First-principles data

[DFT-HSE06] zinc-blende GaN: theoretical direct gap Eg^dir = 3.00 eV; vs lab value: band gap = 3.3 eV (cubic)
[r2SCAN+rVV10] AlSc3O (Pm-3m, #221), (111) surface plane: workfunction = 4.1 eV
[optB86b-vdW] Rb3O (C2/m): atomic volume = 46 Å^3/atom
[DFT-r2SCAN] DyZrPb (P4/nmm) (remark: 4f moments left out; the magnetic order is undecided): max. atomic moment = 0.09 μB, net magnetization = 0.02 T, absolute value of the spin polarization at EF = 16 %, energetic preference for ferromagnetism over the lowest-lying alternative ordering = 1 meV per magnetic atom
[r2SCAN+rVV10] ScSbTe3 (C2/c): shear modulus μ = 18 GPa, tensile modulus = 43 GPa
[the Bethe-Salpeter equation (on r2SCAN's bands)] Mg11Zn(NO3)2(OH)14F8 (P1): S1 exciton binding energy (BSE) = 3.299 eV, energy of the first non-dark singlet exciton relative to the lowest singlet = 3257 meV, exciton singlet–triplet splitting = 508.9 meV
[DFT-r2SCAN] ThIrSb3 (Pbcm): density = 10.47 g/cc, energy relative to competing phases = 84 meV atom⁻¹, energy of cohesion = 4.82 eV per atom, density of states at the Fermi level = 0.45 per eV per atom
[r2SCAN+rVV10] Ca4LiNaSb2O2 (Pmm2, #25), (010) surface plane: γ_surf = 0.9 J m⁻²
[DFT-r2SCAN] Sn2ZrO6 (Pnnm, #58), temperature: 300: lattice thermal conductivity along the c axis at 300 K (BTE, r2SCAN) = 37.44 W m-1 K-1
[r2SCAN, quasi-harmonic to first order] NiZrB2O6 (R-3, #148): r2SCAN-calculated average linear thermal expansivity at T = 300 K = 5.7 ppm/K, average linear thermal expansion coefficient from 300 to 1000 K calculated with r2SCAN = 7.1 ppm/K, mode-averaged Grüneisen parameter at 300 K calculated with the r²SCAN functional = 1.03, isochoric temperature derivative of pressure at 300 K from r2SCAN = 2.77 MPa/K
[G0W0@r2SCAN (with r2SCAN's spin-orbit coupling added)] In2SrAsP (P21/m, #11): minimum vertical band gap from one-shot GW with spin-orbit coupling = 0.92 eV, theoretical difference between the direct and fundamental band gaps (G0W0+SOC) = 0.00 eV
[DFT-r2SCAN] V2Mg3O8 (R-3m, #166): phonon thermal conductivity κph in the direction where it is highest, from the Boltzmann equation with r2SCAN at 300 K = 10.27 W m-1 K-1
[DFT-HSE06] SiOS (P212121, #19): theoretical direct gap Eg^dir = 5.71 eV
[HSE06+D3] Se4S2O6F2 (C2/m, #12): theoretical Eg = 1.6 eV
[r2SCAN, with a whole hole] NH4Cl (R3m, #160): absorption cross-section at the first N K-edge peak with a full core hole = 4.364 Mb, N K-edge first-peak energy with a full core hole = 405.7 eV, first-inflection energy of the nitrogen K absorption edge with a full 1s core hole = 404.5 eV, N K-edge XANES main peak position with a full core hole = 405.7 eV
[DFT-r2SCAN] Ag3Mn (P4/mmm, #123): bulk modulus B = 100 GPa
[r2SCAN+rVV10, at 300 K with vibrations] Hf2BeGeTe (P-6m2): equilibrium volume at 300 K (r2SCAN + phonons) = 18.26 Å^3/atom
[DFT-r2SCAN] Ta3N (R-3c, #167), (01-12) surface plane: workfunction = 4.1 eV
[DFT-r2SCAN] BeHgTe2 (I-42d, #122), (114) surface plane: γ_surf = 0.4 J m⁻²
[r2SCAN+rVV10] Ag2Sn (P-3m1): atomic volume = 20 Å^3/atom
[DFT-r2SCAN] Ni2TcNb5B6 (Cm, #8), (201) surface plane, non-spin-polarized: γ_surf = 3.2 J m⁻²
[r2SCAN+U] Rh2GaFe2LiO8 (P212121, #19), (001) surface plane: γ_surf = 1.6 J m⁻²
[DFT-r2SCAN] SnBiSbO6 (P312, #149): enthalpy of formation = -1.6 eV per atom
[r2SCAN+rVV10] PdRb4 (P-3m1, #164): atomic volume = 65 Å^3/atom